{"formula": "Ga2GeMgN4", "sg": "I-42m, No. 121", "case": "gap: HSE06, wavelength: 589, thickness: 500", "xc": "r²SCAN with independent particles and HSE06's gap, at long wavelengths", "index of refraction n(λ → ∞) at the independent-particle level": 2.18, "Δn(ω→0) in the IPA": 0.017}
{"formula": "Ag2HgSiTe4", "sg": "I-42m, No. 121", "case": "gap: HSE06, wavelength: 589, thickness: 500", "xc": "r²SCAN with independent particles and HSE06's gap, at long wavelengths", "index of refraction n(λ → ∞) at the independent-particle level": 3.20, "Δn(ω→0) in the IPA": 0.038}